clean α-Al2O3(0001), Br atom (bonded to Ti, and to Al of the surface; Br-Ti 2.63 Å, Br-surface Al 2.41 Å) of intact adsorbed TiBr4, at a coverage of 0.73/nm²
functional: r2SCAN ΔSCF on r2SCAN+rVV10 geometries
remark: its lab check passed, but had no case like this; partly dissociated, with a bond stretched by over 18%
EB(Br 3d5/2) (adsorbate-free surface E_vac = 0, calibrated to one experimental line): 74.91 eV